{"formula": "AsSe2", "sg": "C2, monoclinic", "xc": "r²SCAN, of the electrons alone, at long wavelengths", "birefringence δ": 0.886, "optical refractive index": 3.073}
{"formula": "orthorhombic calcium manganite", "xc": "HSE06, on the structure from r²SCAN, of the electrons alone, at long wavelengths", "birefringence δ": 0.021, "optical refractive index": 2.625}
{"formula": "Ca2Ga2GeO7", "sg": "P2_1, monoclinic", "xc": "r²SCAN, of the electrons alone, at long wavelengths", "birefringence δ": 0.012, "optical refractive index": 1.775}
{"formula": "Ba3O9TiWZn", "sg": "P6_3mc, hexagonal", "xc": "HSE06, of the electrons alone, at long wavelengths", "birefringence δ": 0.013, "optical refractive index": 2.028}